DFT (PBEsol) run on hexagonal gallium(III) nitride, W_Ga center, net charge +3 e (remark: from a small supercell, whose images affect the defect strongly) finished: W–N distance to the 4 nearest N neighbors = 1.89 Å, force constant k of the W–N stretch (4 nearest N atoms) = 23.0 eV/Å²
r2SCAN+rVV10 run on single H atom on a freestanding 1H-WS2 monolayer with one S vacancy in the top surface finished: zero-point correction to the barrier to pass through the sheet from where it lands (from above) = 0.01 eV
DFT (r2SCAN) run on (100) 180° DW in polar Pca21-phase Hf0.5Zr0.5O2, with the tetragonal pattern kept and the polar layers shifted by half a cell, cations ordered in planes that alternate along c, at -2% biaxial strain across the polar axis (remark: not checked against measurements) finished: EDW = 494.1 mJ/m², wall-migration barrier for the entire wall advancing one step, each O staying in its own cation tetrahedron = 10.2 mJ/m², ΔP across the wall (O staying in its cation tetrahedron) = 117.6 μC/cm²
LAK ΔSCF on r2SCAN geometries run on amorphous InGaZnO4 generated with a cooling rate of 270 K/ps, In atom (neighbours O at 2.05, 2.09, 2.11, 2.13 and 2.16 Å; nearest metal Zn at 3.07 Å; 2.3 Å from the defect) at an O vacancy (charge +2; the missing O was bonded to 3 In and 1 Ga; nearest metals In at 2.2 Å, In at 2.3 Å, Ga at 2.3 Å, In at 2.7 Å and In at 3.4 Å) (remark: not checked against measurements; a learned potential made the glass; the structure isn't a minimum in HSE06; without the cell's charged background, about 0.2 eV higher per unit of positive charge) finished: In 3d core-level shift (CLS) from the mean In binding energy in the pristine film = 0.19 eV
ωB97X-D3(BJ) run on gaseous Zr(NMe2)2(OH)2⁻, doublet, anion of: bis(dimethylamido)dihydroxozirconium (remark: the ion is at best metastable) finished: Zr Hirshfeld charge = 0.47 e, charge per NMe2 ligand (Hirshfeld) = -0.41 e, net charge of each hydroxo group from Hirshfeld population analysis = -0.32 e, unpaired spin population on zirconium from Hirshfeld analysis = 0.81, Hirshfeld spin population on each NMe2 ligand = 0.06, ρ_spin per OH ligand (Hirshfeld) = 0.04
r2SCAN+rVV10 run on Gd-substituted polar orthorhombic Hf0.25Zr0.75O2 with Gd on 12.5% of cation sites and 3.12% of the O sites vacant to compensate it, zero external stress, random alloy modelled by one Zr21Hf7Gd4O62 SQS (remark: not checked against measurements; the polar phase is strongly distorted; a more distorted form of the stress-free polar phase is lower; uncertain, as one strain is very soft) finished: bulk modulus K (VRH) = 186 GPa, isotropic aggregate shear modulus, (GV + GR)/2 = 77 GPa
r2SCAN ΔSCF on r2SCAN+rVV10 geometries run on dehydrated amorphous SiO2 surface exposing strained silicon atoms and bearing 1.4 free OH groups per square nanometer, C atom (in CO2; bonded to 2 O, and to O of the surface) of reacted CO2 (inserted into a surface Si-O bond), at a coverage of 0.69/nm² (remark: its lab check passed, but had no case like this; one small patch, and a learned potential made the glass; the surface is metastable, as it has a lower form; other products may be lower; less sure, as electrons probably drifted into a level that the hole pulls down) finished: EB(C 1s) (adsorbate-free surface E_vac = 0, calibrated to one experimental line) = 296.40 eV
DFT (r2SCAN) run on HfSiO4 (I41/amd), interstitial H next to interstitial H, charge -2, atom: Si with 2 H at 1.57 Å and 4 O at 1.73 to 1.76 Å, 1.6 Å from the defect finished: ground-state partial charge on silicon from Bader analysis = 3.12 e, Bader charge difference Δq of Si (defective minus pristine crystal) = -0.07 e